First-principles data

| formula | case | functional | remark | equilibrium length of the newly formed H-Al bond in the optimized product structure [Å] |
|---|---|---|---|---|
| fluorinated α-Al₂O₃(0001) with 10.2 F/nm² | ligand transfer F* + AlH(CH3)2 → H* + AlF(CH3)2, which hands H to a top Al atom (originally bonded to 2 O and 2 F), surface area of 1.37 nm² per cell | r²SCAN+rVV10 | the starting site has a lower form | 1.55 |